Calculated properties

breaking of the silicon-silicon bond in SiF3-SiH3 (a molecular model of silicon) by HF under aqueous conditions, explicit solvation by 3 further H2O, 1 mol dm⁻³ etchant, by an associative mechanism by PBE0-D3(BJ)/SMD//B3LYP-D4 (remark: this method missed its lab check; the change with temperature is unreliable; a lower path may exist) => log10 of the per-bond transition state theory rate in s⁻¹ at 80 °C in 1 M etchant -4.1
mono-F-terminated Si(100)-(2×1) (one F bonded to each dimer atom), etch step F2(g) → F (on a further Si) + F (on its neighbour Ge and a further Si), with the surface's Ge-Si parted (the first reaction of F2 near the Si-Ge back bond of (*Ge)2SiF2; once the site has reacted with 1 F2; Ge in place of two of the site's Si neighbours), surface area of 1.18 nm² per cell by transition-state theory on rev-vdW-DF2//r2SCAN+rVV10 (remark: r2SCAN+rVV10 missed its lab check on barriers; another bond may react more easily; the saddle may be that of another motion) => log10 of the rate in s⁻¹ at which a free site reacts over the barrier with the gas at 1 Torr, 25 °C 3.8, log10 of the rate in s⁻¹ at which a free site reacts over the barrier with the gas at 1 Torr, 250 °C 3.6, log10 of the rate in s⁻¹ at which a free site reacts over the barrier with the gas at 1 Torr, 600 °C 3.7
clean W(110), reaction Hf(OtBu)4 → C16H35HfO4* + H* (by C-H scission; Hf(OtBu)4 = tetrakis(tert-butoxo)hafnium) at a full inhibitor layer of (dimethylamino)trimethylsilane (bound by SiMe3(NMe2) → SiC5H14N* + ½ H2; 2.0 per nm²), less one molecule per cell,, A = 1.48 nm² per cell by rev-vdW-DF2//r2SCAN+rVV10 (remark: not checked against measurements) => transition-state energy referenced to the reactants at infinite separation -0.41 eV, Ea from the adsorbed state 0.73 eV, transition-state energy difference between the inhibited and uninhibited surfaces (inhibited − uninhibited, each at its best site) 1.82 eV, final-state energy with products adsorbed, relative to reactants at infinite separation -1.47 eV
O vacancy with added N near the interface of SiO2 on Si3N4, z = 0.2 Å into amorphous Si3N4, with z = 0 at interface 1 by r²SCAN (remark: one site in one model; not checked against measurements) => passivation reaction energy referenced to N2 molecules, with the Fermi level at mid-gap of amorphous Si3N4 (negative = exothermic) -1.57 eV, energy change on passivation from NH3, evolving 3/2 H2, with the Fermi level at midgap of amorphous Si3N4 (exothermic < 0) -0.58 eV
InN [P63mc], Si on N's site at the I1 stacking fault on (0001), charge -1 by HSE06 on r2SCAN geometries (remark: not checked against measurements) => dopant segregation energy at the site closest to the fault plane, taken from the side of the polar fault with the lower dopant energy, negative values meaning segregation is favored -0.097 eV
amorphous InGaZnO4, 14 O atoms (those within 4 Å of the defect) at an O vacancy holding one H (charge -1; as H on metal; the missing O was bonded to 1 In, 1 Ga and 2 Zn; nearest metals Zn at 1.9 Å, Zn at 2.1 Å, In at 2.7 Å, Ga at 2.7 Å and Zn at 3.1 Å) by r²SCAN (remark: not checked against measurements; a learned potential made the glass; metals trap two of the electrons, and in HSE06 such forms are almost never as stable as charge +1; without the cell's charged background, about 0.2 eV higher per unit of positive charge) => mean O 1s binding energy shift in the initial-state approximation, relative to the same atoms without the defect -0.11 eV
H-covered Si0.5Ge0.5(100)-(2×1) in which both atoms of every dimer carry one H each, reaction Ge-H* + Si2H6 → Ge-SiH3* + SiH4, 10 Pa gas pressure, 1.22 nm² cell by transition-state theory on optB88-vdW//r2SCAN+rVV10 (remark: r2SCAN+rVV10 missed its lab check on sticking probabilities; one random arrangement of the alloy; with estimated vibrations) => log10 k_fwd (k_fwd in s⁻¹, adsorbed reactant) at 250 °C -7.6
NH adspecies on the Si termination of NbSi2(10-12) by rev-vdW-DF2 (remark: the surface itself rearranges) => shortest adsorbate-to-substrate N–Si bond distance 1.79 Å, shortest adsorbate-to-substrate N–Nb bond distance 2.17 Å, intra-adsorbate N–H bond length 1.02 Å